Computed values

orthorhombic Sc2WBiO8 [Cmmm, No. 65], S atom occupying an O lattice site (next to 2 Sc and 1 W), 1 out of 16 by PBEsol+D3(BJ)-ATM → N(E) within ~0.4 eV of E_F 0.254 states/eV per atom
trigonal Ca2Pd6Sn [P-3, No. 147] by r2SCAN+D3(BJ)-ATM → N(E) within ~0.4 eV of E_F 0.359 states/eV per atom
FeNiZn2 [P4mm], neutral Fe-on-Zn antisite (next to 4 Ni and 8 Zn), 32-atom cell by DFT-HSE06 → N(E) within ~0.4 eV of E_F 0.274 states/eV per atom, spin polarization around the Fermi energy -33.34 %, max. atomic spin moment m_s 3.151 μB
orthorhombic ZrSc7Si [Fmm2, No. 42] by DFT-PBEsol → N(E) within ~0.4 eV of E_F 1.465 states/eV per atom, E_mix (ref. Sc8Si and Zr8Si, both I4/mmm) 1.304 meV atom⁻¹
orthorhombic Y2Ni4AlSi3 [C222, No. 21] by DFT-PBEsol → N(E) within ~0.4 eV of E_F 0.594 states/eV per atom
Sr2Au3Zn4Al [C222], Hg substituting for Au (5-fold site), 1 in 9 by DFT-r2SCAN → N(E) within ~0.4 eV of E_F 0.427 states/eV per atom
tetragonal Y4Ag [I4/m, No. 87] by DFT-PBEsol → N(E) within ~0.4 eV of E_F 1.280 states/eV per atom
CaPd4Ga6 [P-6m2] by DFT-HSE06 → N(E) within ~0.4 eV of E_F 0.287 states/eV per atom
TaW4S8Se2 [P1] by HSE06+D3(BJ) (remark: doubtful: the average over energy may be far from the value at the Fermi level itself, and can even change the other way) → N(E) within ~0.4 eV of E_F 0.172 states/eV per atom
HfZrNb2N4 [P-1], O substituting for N (next to 1 Hf, 3 Nb and 2 Zr), 1 in 16 by DFT-HSE06 → N(E) within ~0.4 eV of E_F 0.171 states/eV per atom
cubic Mo3Ni [Pm-3n, No. 223], neutral Ni vacancy, supercell of 32 atoms by DFT-r2SCAN → N(E) within ~0.4 eV of E_F 1.033 states/eV per atom
hexagonal HfZrMoN3 [P6_3mc, No. 186], neutral Zr-on-Mo antisite, supercell of 48 atoms by DFT-HSE06 → N(E) within ~0.4 eV of E_F 0.339 states/eV per atom
BaCaRh6Ge4 [P6/mmm] by MS-B86bl (remark: doubtful) → N(E) within ~0.4 eV of E_F 0.396 states/eV per atom
C14 TaCo2 [P63/mmc], As substituting for Co (site 2 of 2), 1 in 24 by DFT-PBEsol → N(E) within ~0.4 eV of E_F 1.321 states/eV per atom, net spin magnetic moment per cell 0.000 μB, max. atomic spin moment m_s 0.000 μB
CsCl-type RhAl, Pb atom occupying a Rh lattice site, 1 out of 16 by v2-sregTM → N(E) within ~0.4 eV of E_F 0.405 states/eV per atom
Ti4ZnAl11 [P4mm], V substituting for Ti (site 1 of 4), 12.5% V by DFT-r2SCAN → N(E) within ~0.4 eV of E_F 0.347 states/eV per atom
rhombohedral IrNiGe2Si2 [R-3m, No. 166], neutral Si-on-Ir antisite, supercell of 24 atoms by r2SCAN+rVV10 → N(E) within ~0.4 eV of E_F 0.304 states/eV per atom
6R-TaSe2 [R3m], P substituting for Se (site 1 of 4), 1 in 16 by rVV10 (remark: doubtful: the cells may differ in a second way, such as a distortion that only some of them made, so their differences needn't come from the stated change) → N(E) within ~0.4 eV of E_F 0.550 states/eV per atom
tetragonal Ni5GaSe8 [I-4m2, No. 119] by HSE12s → N(E) within ~0.4 eV of E_F 0.370 states/eV per atom
orthorhombic Mn2Ni [Pnma, No. 62] by DFT-r2SCAN → N(E) within ~0.4 eV of E_F 1.043 states/eV per atom, spin polarization around the Fermi energy 9.64 %, max. atomic spin moment m_s 3.194 μB
tetragonal MoCuAl4 [P4/mmm, No. 123] by r2SCAN+rVV10 → N(E) within ~0.4 eV of E_F 0.478 states/eV per atom
hexagonal FeCo5 [P-62m, No. 189], Ru atom occupying a Fe lattice site, 1 out of 6 by DFT-PBEsol → N(E) within ~0.4 eV of E_F 1.297 states/eV per atom, spin polarization around the Fermi energy -20.05 %, max. atomic spin moment m_s 2.484 μB
tetragonal AgCu2MnSe4 [I-42m, No. 121], Pb atom occupying an Ag lattice site, 1 out of 4 by DFT-r2SCAN → N(E) within ~0.4 eV of E_F 0.499 states/eV per atom, spin polarization around the Fermi energy 43.21 %, net spin magnetic moment per cell 9.926 μB, max. atomic spin moment m_s 3.604 μB
trigonal Mg3Pd4In2 [P-3m1, No. 164], Sn atom occupying an In lattice site, 1 out of 8 by rMS-RPBEl → N(E) within ~0.4 eV of E_F 0.367 states/eV per atom
orthorhombic MgMo2O5 [Cmcm, No. 63], Cl atom occupying an O lattice site (next to 1 Mg and 3 Mo), 1 out of 30 by DFT-PBEsol (remark: doubtful: the cells may differ in a second way, such as a distortion that only some of them made, so their differences needn't come from the stated change) → N(E) within ~0.4 eV of E_F 0.371 states/eV per atom
rhombohedral InAlTe3 [R3m, No. 160] by rVV10 → N(E) within ~0.4 eV of E_F 0.352 states/eV per atom
trigonal Y2ScGa6 [P-31m, No. 162] by DFT-PBEsol → N(E) within ~0.4 eV of E_F 0.472 states/eV per atom
monoclinic Au7Al5 [C2/m, No. 12], Pd atom occupying an Au lattice site (next to 4 Al and 9 Au), 1 out of 21 by r2SCAN+SOC → N(E) within ~0.4 eV of E_F 0.252 states/eV per atom
monoclinic ordered PtSe1.5Te0.5 [P2/m, No. 10], As atom occupying a Te lattice site, 1 out of 4 by HISS → N(E) within ~0.4 eV of E_F 0.116 states/eV per atom
In3AlAsSb3 [P3m1] by DFT-r2SCAN → N(E) within ~0.4 eV of E_F 0.047 states/eV per atom
cubic CuS [F-43m, No. 216] by DFT (LDA) → N(E) within ~0.4 eV of E_F 0.712 states/eV per atom
KV3Sb5 [P6/mmm], In substituting for Sb (3-fold site), 1 in 15 by DFT (LDA) → N(E) within ~0.4 eV of E_F 0.610 states/eV per atom